First-principles data

r²SCAN gives Ga2Pt2MgCa (space group P-3m1, no. 164) an interband ε2 (3 eV) of 7.3 and an interband ε2 (5 eV) of 5.3. r²SCAN gives InNaSe2 (space group R-3m, no. 166) an electron density of states mass of 0.81 m_e, an effective density of conduction states at 300 K of 1.8e+19 per cm³, a distance to the next conduction band of 2.70 eV, a hole mass of 0.74 m_e, a hole density of states mass of 4.2 m_e and an effective density of valence states at 300 K of 2.2e+20 per cm³. r²SCAN predicts that NiRhZn (space group P-3m1) has a states at the Fermi level of 0.41 per eV per atom. r²SCAN gives RhLaBa2O6 (space group C2/m, no. 12) an electrons per atom (filled shells, Rh 4d) of 6.6, a band centre from the Fermi level (filled shells, Rh 4d) of -4.32 eV, an electrons per atom (filled shells, O 2p) of 4.9 and a band centre from the Fermi level (filled shells, O 2p) of -2.66 eV.